Q: What does GGA-PBEsol give for the cesium magnesium cadmium bromide Cs$_2$MgCdBr$_6$ (P$\bar{3}$m1)?
A: The average volume per atom is 32.8 A^3/atom.

Task: estimate the PBE+D3(BJ) result for a sheet of Hf2ZrTaSe8 (C2/m) (1 layer).
Answer: mean NN distance 2.640 Å, thickness between the outermost atoms 3.258 Å, lattice parameter along the a axis 3.656 Å and lattice parameter b 12.68 Å

Q: What does DFT-LDA give for intermetallic Mn$_2$PtNi (Pmmm) (remark: doubtful)?
A: The formation energy is -0.05 eV per atom.

Task: estimate the r²SCAN result for an atomically thin sheet of bismuth triiodide (BiI$_3$).
Answer: electron affinity 3.89 eV

Task: estimate the GGA-PBEsol result for Ir3Co7 (P3m1).
Answer: mean density of states in a window of roughly ±0.4 eV centred on E$_F$ 1.137 states/eV per atom, spin polarization around the Fermi energy -21.80 % and largest on-site spin moment 1.640 Bohr magnetons

Task: estimate the PBE+D3(BJ) result for an atomically thin sheet of Pt$_3$S$_2$Se$_4$ (C2/m) (1-layer).
Answer: ionization potential (IP) 5.80 eV

Q: What does r²SCAN give for the molybdenum tungsten oxide MoWO$_6$ (P4mm) (remark: doubtful: the cell and its end members may not have kept one structure)?
A: The energy of mixing ΔE$_{mix}$ (reference states: WO$_3$ and MoO$_3$, both in space group P4/nmm) is 3.088 meV atom⁻¹.

Q: What does GGA-PBEsol give for BaSrScTaO$_6$ (F$\bar{4}$3m)?
A: The theoretical density is 6.706 g/cm^3, the mean NN distance is 2.177 Å, the lattice parameter along the a axis is 8.151 Å, the avg. distance from Ba to its 12 NNs is 2.882 Å and the avg. distance from Sr to its 12 NNs is 2.882 Å.